{"compound": "VTa₃Hf₂C₄", "space_group": "C2, no. 5", "method": "GGA-PBEsol", "remark": "doubtful: it relaxed to a cell whose proportions differ from the given one's by over 8%", "cell volume per atom [A^3/atom]": 13.1}